The etch step (*O)3SiF + Cl(g) → (*O)2SiClF + *O• (Cl• breaking the Si-O back bond, from the Si side) on amorphous SiO2 with 4.1 F per nm² (at a site where one Si atom starts bonded to F at 1.56, O at 1.61, O at 1.62, O at 1.63 Å, 1.45 nm² cell) was studied in rev-vdW-DF2//r2SCAN+rVV10 (remark: not checked against measurements; one patch of a glass that a learned potential made; one site of one small amorphous model; the surface is metastable, as it has a lower form; without the halogen atom's spin-orbit coupling), where its adsorption energy before reaction (negative if bound) equals -0.37 eV, its reaction energy (from the separated reactants to the product) equals 0.40 eV and its reaction energy (from the separated reactants to the product, at the best site found) equals 0.17 eV. The reaction S-H* + TiCl4 → S-TiCl3* + HCl (first ligand exchange) on Ge(100)-(2×1) with one SH and one H per dimer, all SH on the same side of the dimer row (periodic surface cell, 1.28 nm²) was studied in HSE06-D3(BJ)//r2SCAN+rVV10 with a ωB97M-V cluster correction (remark: not checked against measurements), where its adsorption energy before reaction (negative if bound) equals -0.60 eV, its reaction energy (from the separated reactants to the separated products) equals 0.17 eV, its reaction energy (from the separated reactants to the adsorbed products, before desorption) equals 0.17 eV and its desorption energy of the gaseous product equals 0.00 eV.